HSE06 hybrid DFT run on NbW3S4Te4 (Pm), Fe substituting for W (next to 1 S), 1 in 6 finished: density of states within about 0.4 eV of the Fermi energy = 0.190 states/eV per atom, DOS spin polarization near E_F = 23.37 %, net magnetic moment of the simulation cell (spin only) = 1.134 Bohr magnetons, largest local spin magnetic moment μ_spin = 3.052 Bohr magnetons
N12-SX run on LaGa₂ (Fd3̄m), Pb substituting for Ga, x_Pb = 25% finished: density of states within about 0.4 eV of the Fermi energy = 0.404 states/eV per atom
HSE06 hybrid DFT run on W3ReS2Se6 (Pm), neutral Se vacancy (site 5 of 6), 24-atom cell finished: density of states within about 0.4 eV of the Fermi energy = 0.051 states/eV per atom
TM run on V₂MoGe₂ (P4/mbm) finished: density of states within about 0.4 eV of the Fermi energy = 0.882 states/eV per atom
r2SCAN meta-GGA run on Ti₂ZnN MAX phase, Ru substituting for Zn, 1 in every 8 substituted finished: density of states within about 0.4 eV of the Fermi energy = 0.572 states/eV per atom
HSE06 hybrid DFT run on NiSi (Pmmn), Co substituting for Si, x_Co = 6.25% (remark: doubtful: it relaxed to a cell whose proportions differ from the given one's by over 8%) finished: density of states within about 0.4 eV of the Fermi energy = 0.143 states/eV per atom, DOS spin polarization near E_F = 0.22 %, net magnetic moment of the simulation cell (spin only) = 1.988 Bohr magnetons, largest local spin magnetic moment μ_spin = 1.800 Bohr magnetons
HSEsol run on MgInBi (Pnma) finished: density of states within about 0.4 eV of the Fermi energy = 0.193 states/eV per atom
r2SCAN meta-GGA run on TiVPt6 (P4/mmm), Ni substituting for Pt (next to 8 Pt and 4 V), 1 in 24 (remark: doubtful) finished: density of states within about 0.4 eV of the Fermi energy = 0.658 states/eV per atom, DOS spin polarization near E_F = 49.63 %, net magnetic moment of the simulation cell (spin only) = 5.714 Bohr magnetons, largest local spin magnetic moment μ_spin = 1.777 Bohr magnetons